| Formula | Space group | System | Functional | Remark | Result |
|---|---|---|---|---|---|
| Hf<sub>2</sub>ZrRh | P4/mmm | - | r2SCAN-L | doubtful | average Fermi velocity 2.995 10⁵ m/s |
| Ca2IrB | R3m | - | HISS+SOC | doubtful | average Fermi velocity 4.805 10⁵ m/s |
| NiPtCuAl | Pmmm | - | r2SCAN | doubtful | average Fermi velocity 4.508 10⁵ m/s |
| HfSi | Cmcm | - | r2SCAN+SOC | doubtful | average Fermi velocity 5.070 10⁵ m/s |
| BaRhZn<sub>2</sub> | R-3m | - | PBEsol | doubtful | average Fermi velocity 3.963 10⁵ m/s |
| LaTi<sub>2</sub>Ni | P4/mmm | - | PBEsol | doubtful | average Fermi velocity 2.296 10⁵ m/s |
| TaMoCo<sub>2</sub> | Pmmm | - | MS1 | doubtful | average Fermi velocity 3.952 10⁵ m/s |
| AgCu | Pm-3m | constrained to the PdCu lattice | LAK | doubtful | average Fermi velocity 10.98 10⁵ m/s |
| AgIn<sub>3</sub> | P4/mmm | - | HSEsol+SOC | - | average Fermi velocity 11.30 10⁵ m/s |
| PdAuSn<sub>2</sub> | P-3m1 | - | rMS-RPBEl | doubtful | average Fermi velocity 9.672 10⁵ m/s |
| AgPdAl2 | Fm-3m | - | HSE06 | doubtful | average Fermi velocity 15.48 10⁵ m/s |
| Rh<sub>3</sub>Cu | P4/mmm | constrained to the Ag<sub>3</sub>Cu lattice | r2SCAN | doubtful | average Fermi velocity 3.290 10⁵ m/s |
| SrMgIrGa | R3m | - | HSE12 | doubtful | average Fermi velocity 5.351 10⁵ m/s |
| CaYGaSi | Amm2 | - | mBEEF | doubtful | average Fermi velocity 2.843 10⁵ m/s |
| ScZrInGa | P4mm | - | PBEsol | doubtful | average Fermi velocity 2.535 10⁵ m/s |
| LiCu<sub>3</sub> | Pmm2 | constrained to the PdCu<sub>3</sub> lattice | PBEsol | doubtful | average Fermi velocity 8.290 10⁵ m/s |
| CaLuGaSi | Amm2 | constrained to the CaLaGaSi lattice | HSE03 | doubtful | average Fermi velocity 3.195 10⁵ m/s |
| cupric selenide (CuSe) | Pmmn | - | HSE06+D3(BJ) | doubtful | average Fermi velocity 6.111 10⁵ m/s |
| AgCu<sub>2</sub> | I4/mmm | - | HSE06 | doubtful | average Fermi velocity 12.12 10⁵ m/s |
| LaAlSi | P-6m2 | on the lattice of LaAlGe | AM05+SOC | doubtful | average Fermi velocity 3.293 10⁵ m/s |
| L12 TiPd3 | Pm-3m | +0.75% biaxial strain in the (111) plane | OFR2 | - | average Fermi velocity 2.199 10⁵ m/s; strain energy E<sub>s</sub> 1.917 meV/atom; mean in-plane stress σ<sub>∥</sub> (positive = tensile) 2.942 GPa |
| Zr<sub>2</sub>NiIn | P4/mmm | - | r2SCAN | - | average Fermi velocity 2.991 10⁵ m/s |
| BaSrPtZn | R3m | - | r2SCAN | doubtful | average Fermi velocity 3.404 10⁵ m/s |
| hcp Al | P63/mmc | - | HSE06 | - | average Fermi velocity 16.55 10⁵ m/s |